[rev-vdW-DF2] atomic H adsorbed on Al-terminated RuAl(100) precovered with 14.9 Al per nm², lateral cell area: 1.07 nm² (remark: the layer is metastable): q_Bader(ads) = -0.68 e, ΔΦ_ads = 0.17 eV, highest harmonic vibrational frequency of the adsorbate = 1797 1/cm
[r2SCAN+rVV10] SiMe3Cl adsorbed on AlN(10-10), with one F on each top Al and one H on each top N, coverage 1.08 per nm², intact: total Bader charge summed over the adsorbate atoms, net of nuclear charge = 0.04 e, adsorbate-induced shift of the vacuum level = -0.83 eV
[rev-vdW-DF2] RhH(CO)4 adsorbed on Rh(111) precovered with 7.9 O per nm², 1.01 nm² cell (remark: a ligand is bound by another atom than usual; the layer rearranges into a higher form than its reference, and a lower one may exist; an adsorbed state may be short-lived; it may split as it lands; the search may have missed a lower arrangement of the layer): q_Bader(ads) = -0.34 e, ΔΦ_ads = -0.16 eV, highest harmonic vibrational frequency of the adsorbate = 2065 1/cm
[rev-vdW-DF2] I* on Si-terminated CoSi2(111) with CO* preadsorbed at a coverage of 3.6 nm⁻², lateral cell area: 1.12 nm²: q_Bader(ads) = -0.21 e, ΔΦ_ads = -0.21 eV, highest harmonic vibrational frequency of the adsorbate = 110 1/cm
[rev-vdW-DF2] SiHI2 on the Si-terminated (110) surface of Mo3Si precovered with 17.7 Mo/nm², lateral cell area: 1.35 nm² (remark: an adsorbed state may be short-lived): q_Bader(ads) = -0.45 e, ΔΦ_ads = -0.09 eV, highest harmonic vibrational frequency of the adsorbate = 2071 1/cm
[rev-vdW-DF2] F* on Ru(0001) with 3.9 pre-adsorbed O* per nm², lateral cell area: 1.02 nm²: q_Bader(ads) = -0.59 e, ΔΦ_ads = 0.37 eV, highest harmonic vibrational frequency of the adsorbate = 497 1/cm
[r2SCAN+rVV10] TiCp(NMe2)3 adsorbed on bare C54-TiSi2(001), molecularly adsorbed at 0.64 per nm² (remark: partly dissociated, with a bond stretched by over 18%; the thin slab distorts; the surface is metastable, as it has a lower form; at best metastable, as a reacted form is lower in r2SCAN+rVV10; a bond of the surface opens; some Bader basins are ill defined): total Bader charge summed over the adsorbate atoms, net of nuclear charge = -0.33 e
[rev-vdW-DF2] Al(CH3)3 adsorbate on the Al3Sc(111) slab with mixed Al–Sc termination and a pre-existing I adlayer of 5.2 atoms/nm², lateral cell area: 1.16 nm²: q_Bader(ads) = -0.07 e, ΔΦ_ads = 0.10 eV, highest harmonic vibrational frequency of the adsorbate = 3013 1/cm
[r2SCAN+rVV10] (CH3)2NH adsorbed on the clean Nb(110) surface, molecularly adsorbed at 0.81 per nm²: total Bader charge summed over the adsorbate atoms, net of nuclear charge = -0.04 e, change in work function on adsorption (ΔΦ) = -0.85 eV
[rev-vdW-DF2] Si2Cl6/NiSi(111) adsorption system (Ni/Si-terminated, 1.7 CH2CHCH2/nm² preadsorbed), lateral cell area: 1.16 nm²: q_Bader(ads) = -0.06 e, ΔΦ_ads = -0.02 eV, highest harmonic vibrational frequency of the adsorbate = 583 1/cm
[rev-vdW-DF2] Ir(100) surface with adsorbed Ir(acac)2, acac: acetylacetonate: q_Bader(ads) = -0.91 e, adsorbate-induced work function change, one adsorbate per 1.86 nm² = -0.92 eV, highest harmonic vibrational frequency of the adsorbate = 3058 1/cm
[rev-vdW-DF2] SiH3Cl on the Si-terminated IrSi(011) surface (axes b < a < c) with a precoverage of 19.1 Ir per nm², lateral cell area: 1.57 nm² (remark: it may split as it lands): q_Bader(ads) = 0.10 e, ΔΦ_ads = -0.57 eV, highest harmonic vibrational frequency of the adsorbate = 2200 1/cm
[rev-vdW-DF2] H2 on P-precovered (6.2 P/nm²) Ru/Si-terminated CsCl-type RuSi(110), lateral cell area: 0.97 nm²: q_Bader(ads) = -0.01 e, ΔΦ_ads = 0.00 eV, highest harmonic vibrational frequency of the adsorbate = 4239 1/cm
[r2SCAN+rVV10] RuCp2/TaC(100), bare surface, molecularly adsorbed at 0.78 per nm² (remark: partly dissociated, with a bond stretched by over 18%): total Bader charge summed over the adsorbate atoms, net of nuclear charge = -0.45 e, change in work function on adsorption (ΔΦ) = -0.21 eV
[r2SCAN+rVV10] RuCp2 adsorbed on 4H-SiC(000-1), with one H on each top C atom, molecularly adsorbed at 1.02 per nm²: total Bader charge summed over the adsorbate atoms, net of nuclear charge = -0.01 e, adsorbate-induced shift of the vacuum level = -0.08 eV
[rev-vdW-DF2] AlCl3/NiAl(110) adsorption system (Al/Ni-terminated, 8.5 CO/nm² preadsorbed), lateral cell area: 0.94 nm²: q_Bader(ads) = 0.03 e, ΔΦ_ads = 0.33 eV, highest harmonic vibrational frequency of the adsorbate = 579 1/cm
[rev-vdW-DF2] CHC on Al/Cu-terminated η2-CuAl(001) (axis setting b < c < a): q_Bader(ads) = -1.06 e, adsorbate-induced work function change, one adsorbate per 1.23 nm² = -0.10 eV, highest harmonic vibrational frequency of the adsorbate = 3254 1/cm
[rev-vdW-DF2] COOH adsorbed on the Mo(110) surface precovered with 1.8 × 10^14 CH2CHCHCH2/cm², lateral cell area: 1.12 nm² (remark: the layer has a lower arrangement that the search missed): q_Bader(ads) = -1.10 e, ΔΦ_ads = -0.06 eV, highest harmonic vibrational frequency of the adsorbate = 3435 1/cm
[r2SCAN+rVV10] Sn(NMe2)4 adsorbed on a free monolayer of WS2, coverage 0.72 per nm², intact: total Bader charge summed over the adsorbate atoms, net of nuclear charge = 0.02 e, adsorbate-induced shift of the vacuum level = -0.39 eV
[r2SCAN+rVV10] HfCp(NMe2)3 adsorbed on bare wurtzite ZnO(10-10), coverage 0.54 per nm², intact (remark: partly dissociated, with a bond stretched by over 18%): total Bader charge summed over the adsorbate atoms, net of nuclear charge = 0.23 e, adsorbate-induced shift of the vacuum level = -0.73 eV
[r2SCAN+rVV10] ZrCl4 adsorbate on β-phase Si3N4(0001) with 6.0 Si-H and 6.0 NH nm⁻², molecularly adsorbed at 0.67 per nm²: total Bader charge summed over the adsorbate atoms, net of nuclear charge = -0.04 e, adsorbate-induced shift of the vacuum level = 0.49 eV
[rev-vdW-DF2] atomically adsorbed iodine on Ta-covered TaSi2(10-12) (Si-terminated, initial Ta coverage 17.7 per nm²), lateral cell area: 1.53 nm² (remark: the surface itself rearranges; the layer has a lower arrangement that the search missed): q_Bader(ads) = -0.56 e, ΔΦ_ads = -0.17 eV, highest harmonic vibrational frequency of the adsorbate = 111 1/cm
[r2SCAN+rVV10] ZnEt2 adsorbed on bare Cu(110), molecularly adsorbed at 0.93 per nm²: total Bader charge summed over the adsorbate atoms, net of nuclear charge = -0.10 e, change in work function on adsorption (ΔΦ) = -0.53 eV
[rev-vdW-DF2] W(CH3)6(ads) on Si-terminated t-WSi2(112) (I precoverage = 4.8 nm⁻²), lateral cell area: 1.24 nm²: q_Bader(ads) = -0.02 e, ΔΦ_ads = 0.08 eV, highest harmonic vibrational frequency of the adsorbate = 3048 1/cm